Ti2PtAl3 (Cmmm) | HISS | volume per atom 15 Å^3/atom
Hf7ZrO4 (Cm) | r²SCAN | density of states within about 0.4 eV of the Fermi energy 0.334 states/eV per atom | maximum phonon frequency at Γ (simulation cell) 449.9 cm⁻¹ | ΔE_mix vs. Pnnm Zr2O and Pnnm Hf2O 0.853 meV atom⁻¹
Cr2Ni3Pt3 (Fmmm) | HSE (remark: doubtful: the cell isn't fully relaxed) | ΔH_f -0.3 eV atom⁻¹
Na2MgSnBr6 (R3) | GGA-PBEsol | K_0 25 GPa
Ba3Cu2O5 (Immm) | HSE | ΔH_f -1.8 eV atom⁻¹
SrZn2Pd3 (P6/mmm) | AM05 | computed E_g 0.0 eV
Pt3Ag (Cmmm) | DFT-LDA | lowest zone-center optical phonon frequency (negative if imaginary) 86.47 cm⁻¹
Mg2ZnCdPt2O8 (Imm2), -0.5% uniaxial strain along [010] | r²SCAN | lowest zone-center optical phonon frequency (negative if imaginary) 113.6 cm⁻¹ | orientationally averaged electronic relative permittivity ε_r,∞ 4.924 | directionally averaged long-wavelength refractive index 2.219
NbAl (P63/mmc) | WC | density of states within about 0.2 eV of the Fermi energy 0.665 states/eV per atom | mean Fermi velocity ⟨v_F⟩ 4.779 10⁵ m/s
SnSiC (P-3m1), +3% [1-100] uniaxial strain | SevenNet-0 (machine-learned potential) | strain-induced change in total energy 2.873 meV atom⁻¹ | uniaxial tensile stress (negative in compression) 1.544 GPa
ZrTiC (P-62m) | HSE | density of states within about 0.2 eV of the Fermi energy 0.356 states/eV per atom
TiTaMnPt (F-43m) | rMS-RPBEl | volume per atom 15 Å^3/atom